{"compound": "gas-phase reaction Rh(hfac)(CO)2 → Rh(hfac)(CO) + CO", "system": "hfac: hexafluoroacetylacetonate", "method": "optB88-vdW//PBE0-D3(BJ)", "remark": "not checked against measurements", "reaction enthalpy at 298 K [kJ/mol]": 226.5}
{"compound": "the gas-phase oxidative addition MoCp2 + HI → MoHCp2I", "method": "PW6B95-D3(BJ)//ωB97X-D3(BJ)", "remark": "the same calculation in ωB97M-V missed its lab check on transition metals' reaction enthalpies", "reaction enthalpy at 298 K [kJ/mol]": -195.8}
{"compound": "gas-phase reaction Co(acac)2 + HF → CoF(acac) + Hacac", "system": "acac: acetylacetonato", "method": "ωB97M(2)//PBE0-D3(BJ)", "remark": "not checked against measurements", "reaction enthalpy at 298 K [kJ/mol]": 87.0}
{"compound": "gas-phase oxidative addition Rh(Me-amd)(CO) + Si2H6 → Rh(Me-amd)(SiH3)2(CO)", "system": "Me-amd: N,N'-dimethylacetamidinate", "method": "ωB97M-V//ωB97X-D3(BJ)", "remark": "this method missed its lab check on transition metals' reaction enthalpies; the bond is only partly broken in the product", "reaction enthalpy at 298 K [kJ/mol]": -206.6, "Gibbs energy of reaction at 100 °C and 1 bar [kJ/mol]": -139.2, "Gibbs energy of reaction at 200 °C and 1 bar [kJ/mol]": -120.9, "Gibbs energy of reaction at 300 °C and 1 bar [kJ/mol]": -102.7, "Gibbs energy of reaction at 400 °C and 1 bar [kJ/mol]": -84.7}
{"compound": "gas-phase reaction SiCl3OCH(CH2N(CH3)2)(CH3) → CH3N(CH2)CH3 + SiCl3OCHCH3", "method": "ωB97M(2)//PBE0-D3(BJ)", "remark": "not checked against measurements", "reaction enthalpy at 298 K [kJ/mol]": 348.9}
{"compound": "gas-phase reaction SiCl3(NiPr2) → SiHCl3 + iPrN=CMe2", "method": "ωB97M(2)//PBE0-D3(BJ)", "remark": "not checked against measurements", "reaction enthalpy at 298 K [kJ/mol]": 140.1}
{"compound": "gas-phase reaction ZnH(SiMe3) → Zn + SiHMe3", "method": "ωB97M(2)//PBE0-D3(BJ)", "remark": "not checked against measurements", "reaction enthalpy at 298 K [kJ/mol]": -20.0}
{"compound": "the gas-phase reaction GeH3I → GeH2 + HI", "method": "CCSD(T)//PBE0-D3(BJ)", "remark": "not checked against measurements", "reaction enthalpy at 298 K [kJ/mol]": 220.8}
{"compound": "gas-phase reaction SeH(NEt2) → SeH2 + EtN=CHMe", "method": "PBE0-D3(BJ)", "remark": "not checked against measurements", "reaction enthalpy at 298 K [kJ/mol]": 8.6, "reaction entropy at 298 K and 1 bar [J/(mol K)]": 172}
{"compound": "gas-phase oxidative addition RhCp + CH3OH → RhH(CH3O)Cp", "method": "r²SCAN-D4//ωB97X-D3(BJ)", "remark": "the same calculation in ωB97M-V missed its lab check on transition metals' reaction enthalpies", "reaction enthalpy at 298 K [kJ/mol]": -159.0}
{"compound": "gas-phase reaction Se(vinyl)2 → SeH(vinyl) + C2H2", "method": "ωB97M-V//PBE0-D3(BJ)", "remark": "not checked against measurements", "reaction enthalpy at 298 K [kJ/mol]": 145.2, "Gibbs energy of reaction at 298 K and 1 bar [kJ/mol]": 103, "Gibbs energy of reaction at 500 K and 1 bar [kJ/mol]": 73, "Gibbs energy of reaction at 700 K and 1 bar [kJ/mol]": 43}
{"compound": "gas-phase reaction Al(CH3CH(CH2)CH3)Cl2 → Al(CH3)Cl2 + CH3CHCH2", "method": "CCSD(T)//PBE0-D3(BJ)", "remark": "not checked against measurements", "reaction enthalpy at 298 K [kJ/mol]": 77.6}
{"compound": "reaction of SiH2I2 with HCl to form SiH2ClI and HI in the gas phase", "method": "r²SCAN-D4//ωB97X-D3(BJ)", "reaction enthalpy at 298 K [kJ/mol]": -14.1}
{"compound": "gas-phase reaction AlH(CH3)2 → Al(CH3) + CH4", "method": "ωB97M-V//PBE0-D3(BJ)", "remark": "not checked against measurements", "reaction enthalpy at 298 K [kJ/mol]": 100.5}
{"compound": "gas-phase reaction Mo(iPrCp)2H2 + NH3 → Mo(iPrCp)2H(NH2) + H2", "method": "ωB97M-V//PBE0-D3(BJ)", "remark": "not checked against measurements", "reaction enthalpy at 298 K [kJ/mol]": 70.3, "Gibbs energy of reaction at 298 K and 1 bar [kJ/mol]": 81, "Gibbs energy of reaction at 500 K and 1 bar [kJ/mol]": 88, "Gibbs energy of reaction at 700 K and 1 bar [kJ/mol]": 93}
{"compound": "the gas-phase reaction IrF3 → IrF2 + F", "method": "r²SCAN-D4//PBE0-D3(BJ)", "remark": "not checked against measurements", "reaction enthalpy at 298 K [kJ/mol]": 325.5}